Calculated properties

Calculations on β-antimony(III) bromide with DD-r2SCANH with spin-orbit coupling yield a lowest direct band-to-band transition energy minus band gap in DD-r2SCANH of 0.11 eV.
With DD-r2SCANH with spin-orbit coupling, we obtain for tetragonal NaLaS₂ (sodium lanthanum disulfide) (I4₁/amd) a lowest direct band-to-band transition energy minus band gap in DD-r2SCANH of 0.00 eV.
With DD-r2SCANH with spin-orbit coupling, we obtain for tetragonal Ga₂TeSe₂ (I4₁md) a lowest direct band-to-band transition energy minus band gap in DD-r2SCANH of 0.11 eV.
Calculations on Ca4PdO6 (R-3c) with DD-r2SCANH with spin-orbit coupling yield a lowest direct band-to-band transition energy minus band gap in DD-r2SCANH of 0.00 eV.
Calculations on monoclinic Zn₂TeS (Cm) with DD-r2SCANH with spin-orbit coupling yield a lowest direct band-to-band transition energy minus band gap in DD-r2SCANH of 0.00 eV.
Calculations on triclinic Sr₂Sc₂B₄O₁₁ (P-1) with DD-r2SCANH with spin-orbit coupling yield a lowest direct band-to-band transition energy minus band gap in DD-r2SCANH of 0.04 eV.
With DD-r2SCANH, we obtain for tetragonal Sm₂O₂Te (I4/mmm) (remark: 4f levels left out) a lowest direct band-to-band transition energy minus band gap in DD-r2SCANH of 0.92 eV.
With DD-r2SCANH with spin-orbit coupling, we obtain for tetragonal lead(II) tellurite a lowest direct band-to-band transition energy minus band gap in DD-r2SCANH of 0.21 eV.
Calculations on BaGa2O3S (Imm2) with DD-r2SCANH with spin-orbit coupling yield a lowest direct band-to-band transition energy minus band gap in DD-r2SCANH of 0.00 eV.
With DD-r2SCANH with spin-orbit coupling, we obtain for monoclinic SiC₆As₂H₁₈Cl₄ (P2₁/c) a lowest direct band-to-band transition energy minus band gap in DD-r2SCANH of 0.09 eV.
Calculations on Sr6YRh(BO3)6 (R-3) with DD-r2SCANH with spin-orbit coupling yield a lowest direct band-to-band transition energy minus band gap in DD-r2SCANH of 0.00 eV.
With DD-r2SCANH, we obtain for cubic Al₂Ca₃Si₃O₁₂ (Ia-3d) a lowest direct band-to-band transition energy minus band gap in DD-r2SCANH of 0.00 eV.
Calculations on cinnabar (mercuric sulfide) with DD-r2SCANH with spin-orbit coupling yield a lowest direct band-to-band transition energy minus band gap in DD-r2SCANH of 0.07 eV.
With DD-r2SCANH with spin-orbit coupling, we obtain for GaNb3O9 (Pmc21) a lowest direct band-to-band transition energy minus band gap in DD-r2SCANH of 0.02 eV.
Calculations on monoclinic V₂O₁₁Se₂ (C2/c) with DD-r2SCANH with spin-orbit coupling yield a lowest direct band-to-band transition energy minus band gap in DD-r2SCANH of 0.00 eV.
With DD-r2SCANH with spin-orbit coupling, we obtain for tetragonal GaCd₂LiS₄ (I-42m) a lowest direct band-to-band transition energy minus band gap in DD-r2SCANH of 0.00 eV.
With DD-r2SCANH with spin-orbit coupling, we obtain for hexagonal La₄CaSi₃O₁₃ (P6₃) a lowest direct band-to-band transition energy minus band gap in DD-r2SCANH of 0.00 eV.
With DD-r2SCANH with spin-orbit coupling, we obtain for orthorhombic Cd₃BO₇P (Pna2₁) a lowest direct band-to-band transition energy minus band gap in DD-r2SCANH of 0.12 eV.
Calculations on rhombohedral AuAg₃S₂ (R-3m) with DD-r2SCANH with spin-orbit coupling yield a lowest direct band-to-band transition energy minus band gap in DD-r2SCANH of 0.00 eV.
Calculations on tetragonal HgAg₂SiSe₄ (I-4) with DD-r2SCANH with spin-orbit coupling yield a lowest direct band-to-band transition energy minus band gap in DD-r2SCANH of 0.02 eV.
Calculations on monoclinic BaGeAs₂O₈ (C2/m) with DD-r2SCANH with spin-orbit coupling yield a lowest direct band-to-band transition energy minus band gap in DD-r2SCANH of 0.08 eV.
Calculations on Tl2O (R-3m) with DD-r2SCANH with spin-orbit coupling yield a lowest direct band-to-band transition energy minus band gap in DD-r2SCANH of 0.10 eV.
Calculations on tetragonal MgCu₂GeTe₄ (I-42m) with DD-r2SCANH with spin-orbit coupling yield a lowest direct band-to-band transition energy minus band gap in DD-r2SCANH of 0.01 eV.
With DD-r2SCANH with spin-orbit coupling, we obtain for trigonal Ba₃ZnTa₂O₉ (barium zinc tantalum oxide) (P-3m1) a lowest direct band-to-band transition energy minus band gap in DD-r2SCANH of 0.12 eV.
Calculations on trigonal PdBaTeO₆ (P312) with DD-r2SCANH with spin-orbit coupling yield a lowest direct band-to-band transition energy minus band gap in DD-r2SCANH of 0.00 eV.
With DD-r2SCANH with spin-orbit coupling, we obtain for Cd4ZnS5 (R3m) a lowest direct band-to-band transition energy minus band gap in DD-r2SCANH of 0.00 eV.
With DD-r2SCANH with spin-orbit coupling, we obtain for InSiS3 (R-3) a lowest direct band-to-band transition energy minus band gap in DD-r2SCANH of 0.61 eV.
With DD-r2SCANH, we obtain for monoclinic Ti₂Sc₂O₇ (C2/m) a lowest direct band-to-band transition energy minus band gap in DD-r2SCANH of 0.13 eV.
Calculations on CuCd2AlS4 (I-42m) with DD-r2SCANH with spin-orbit coupling yield a lowest direct band-to-band transition energy minus band gap in DD-r2SCANH of 0.00 eV.
With DD-r2SCANH with spin-orbit coupling, we obtain for Sr6ScGa(BO3)6 (R-3) a lowest direct band-to-band transition energy minus band gap in DD-r2SCANH of 0.10 eV.
With DD-r2SCANH with spin-orbit coupling, we obtain for hexagonal Zn₂CuCa₂P₃ (P6₃/mmc) a lowest direct band-to-band transition energy minus band gap in DD-r2SCANH of 0.35 eV.
With DD-r2SCANH with spin-orbit coupling, we obtain for orthorhombic Y₂CaS₄ (Pnma) a lowest direct band-to-band transition energy minus band gap in DD-r2SCANH of 0.00 eV.